DFT results

| crystal | space group | system | functional | average nearest-neighbour interatomic distance [angstrom] | film thickness t from the outermost nuclear positions [angstrom] | minimum interatomic distance [angstrom] |
|---|---|---|---|---|---|---|
| InTi(11$\bar{2}$0) | No. 187 | 4.6 Å thick | DFT-PBE | 2.772 | 3.257 | 2.514 |